Calculated properties

compound & space group & method & result \\
\hline
triclinic C10H14O5 & No. 2 & r2SCAN+rVV10 & calculated band gap 3.33 eV \\
Ca(HF)(AsF6)2 & P21/c & r2SCAN & mean Bader charge (Ca) 1.75 e; mean Bader charge (As) 3.27 e; mean Bader charge (H) 0.76 e; mean Bader charge (F) -0.70 e \\
monoclinic TiNiPt3 & No. 12 & r2SCAN & states at the Fermi level 0.75 per eV per atom \\
tetragonal NbPtAuZn & No. 99 & r2SCAN & mean Bader charge (Nb) 1.14 e; mean Bader charge (Pt) -0.94 e; mean Bader charge (Au) -0.75 e; mean Bader charge (Zn) 0.55 e \\
trigonal Zr10GaSb6 & No. 162 & r2SCAN & electrons per atom (filled shells, Sb 5s) 1.5; band centre from the Fermi level (filled shells, Sb 5s) -10.44 eV; electrons per atom (filled shells, Sb 5p) 3.5; band centre from the Fermi level (filled shells, Sb 5p) -3.84 eV \\
tetragonal V5Mo4Ni & No. 123 & r2SCAN & magnetisation 0.13 T; spin polarisation at Fermi level 14 % \\
orthorhombic TaWO4 & No. 65 & r2SCAN+U & nearest neighbours (Ta–O) 1.96 Å; nearest neighbours (W–O) 2.12 Å \\
monoclinic PbGdF5 & No. 15 & r2SCAN & site moments (Gd) 6.87 μB \\
La7Rh5In6Ge3 & P-6 & r2SCAN & formation energy -0.86 eV/atom \\
tetragonal La2Pd3GaAs4 & No. 115 & r2SCAN & states at the Fermi level per eV per atom of its element (La 5d) 0.31; states at the Fermi level per eV per atom of its element (La 4f) 0.16; states at the Fermi level per eV per atom of its element (Pd 4d) 0.38; states at the Fermi level per eV per atom of its element (Ga 4s) 0.13; states at the Fermi level per eV per atom of its element (Ga 4p) 0.18; states at the Fermi level per eV per atom of its element (As 4s) 0.060 \\
hulsite (Fe3O2(BO3)) & - & r2SCAN+U shifted to the HSE06 gap & refractive index at long wavelengths 2.28; electronic permittivity 5.18; refractive index at 589 nm 1.98; birefringence at long wavelengths 0.565; birefringence at 589 nm 0.597; onset of direct absorption at 1 per μm 1.07 eV \\
MnAlF5 & Immm & r2SCAN+U shifted to the HSE06 gap & onset of direct absorption at 1 per μm 6.71 eV; calculated onset above band gap 0.67 eV; onset of direct absorption at 10 per μm 8.26 eV; direct absorption at 589 nm 0.00 per μm; efficiency of an ideal solar cell 0.5 μm thick by direct absorption 0.0 % \\